Computed values

Formula & Symmetry & System & Method & Remark & Result \\
\hline
gas-phase reaction Mg(Me-amd)2 + H2O → Mg(OH)(Me-amd) + HMe-amd & - & Me-amd: N,N'-dimethylacetamidinato & CCSD(T)//PBE0-D3(BJ) & not checked against measurements & ΔrH(298 K) 53.0 kJ mol⁻¹ \\
single Ru adatom on Pt-substituted Cu(111) (Pt in 1/4 of the top layer) & - & - & RPBE & not checked against measurements; the added element's arrangement is assumed & hopping diffusion barrier E$_{hop}$ along the lowest-barrier direction 0.233 eV \\
Si-I & - & Mg interstitial defect & r²SCAN & - & shortest Mg–Si bond length, q = +2 2.48 angstrom \\
polar Pca2₁ ZrO$_2$ with cation-site fractions of 6.25% In and 6.25% Ta & - & zero stress, single Zr$_{28}$In$_2$Ta$_2$O$_{64}$ SQS, single domain, axis 1 ∥ long axis, axis 3 ∥ P (fluorite reference) & LDA & not checked against measurements & stiffness tensor element c$_{11}$ 386 GPa; stiffness tensor element c$_{22}$ 387 GPa; stiffness tensor element c$_{33}$ 368 GPa; stiffness tensor element c$_{23}$ 133 GPa; stiffness tensor element c$_{13}$ 122 GPa; stiffness tensor element c$_{12}$ 161 GPa \\
a-InGaZnO$_4$ (low density, 4.75 g/cc) & - & O atom (bonded to 3 In and 1 Zn; 3.19 Å from the defect) at interstitial H (charge +1; as a hydroxyl; nearest metals In at 2.8 Å, In at 2.8 Å, Ga at 2.8 Å, In at 2.9 Å and Ga at 2.9 Å) & r²SCAN & not checked against measurements; a learned potential made the glass; without the cell's charged background, about 0.2 eV higher per unit of positive charge; with the core hole its sign may differ & initial-state O 1s core-level shift (CLS) from the mean O binding energy in the defect-free film 0.24 eV; ΔE$_B$(O 1s, initial state) with respect to the same site in the defect-free cell 0.13 eV \\
tetragonal MoSi$_2$ & I4/mmm & C11b, tension ∥ [100], all other σ$_{ij}$ = 0 & r²SCAN & - & bond length d of the most stretched Si–Si pair at a tensile strain of 12.5% 2.730 angstrom \\
MoOCl$_4$(ads) → MoOCl$_3$(ads) + Cl(ads) on Mo(110) at an O precoverage of 6.2 nm⁻² & - & slab cell with a surface area of 1.12 nm² & optB88-vdW//rev-vdW-DF2 & the same calculation in rev-vdW-DF2 missed its lab check on clean surfaces' barriers; no saddle, as the path falls straight to the products & top of the proposed energy profile, with the gas-phase reactant as the zero of energy -4.74 eV \\
gaseous Cu(OH)(dmap)⁻ & - & singlet, rearranged, anion of: (1-dimethylamino-2-propoxo)(hydroxo)copper & ωB97X-D3(BJ) & - & ZPE correction 4.989 eV \\